Simulation summary

cubic Li(110)/monoclinic NbTe₂(201̄) | r²SCAN+rVV10 | work of separation 1.39 J/m² | shortest distance across 2.60 Å | contact potential -1.75 eV
trigonal MgI₂(0001)/hexagonal CdS(112̄0), lattice match 3 | r²SCAN+rVV10 | work of separation 0.181 J/m² | shortest distance across 3.63 Å | interface dipole -0.197 eV
RbInO₂ (R3̄m) | r²SCAN | shear modulus 51 GPa | Young's modulus 131 GPa
rhombohedral Ni₃Se₂(101̄1)/tetragonal PdS(001) contact | r²SCAN+rVV10 with HSE06 band edges (remark: this method failed a lab check: a barrier's change between two metals on one substrate) | electron barrier 0.0635 eV | hole barrier 0.818 eV
TaN(001) (rock salt type) with a Na(110) overlayer | r²SCAN+rVV10 | work of separation 0.870 J/m² | work of adhesion (at most twice the metal's surface energy) 0.526 J/m² | contact angle 0 degrees | spacing 2.36 Å
cubic Nb(111)/trigonal La₂O₂Se(0001) contact | r²SCAN+rVV10 with HSE06 band edges (remark: this method failed a lab check: a barrier's change between two metals on one substrate) | electron barrier 0.854 eV | hole barrier 2.41 eV
cubic TiRe(100)/monoclinic LuNbO₄(110) contact | r²SCAN+rVV10 with HSE06 band edges (remark: this method failed a lab check: a barrier's change between two metals on one substrate) | electron barrier 1.29 eV | hole barrier 3.92 eV
hexagonal Mg(0001)/orthorhombic PdP₂O₆(210) | r²SCAN+rVV10 | shortest distance across 1.97 Å | interface dipole -3.73 eV